Calculated properties

Within RPBE//rev-vdW-DF2, the elementary step Ru(acac)2(CO)₂* → Ru(acac)2(CO)* + CO* on Ru(101̄5) with 5.9 Si nm⁻² preadsorbed (1.69 nm² cell, acac: acetylacetonate) is found to have an ETS relative to the gas-phase reactant of 0.88 eV.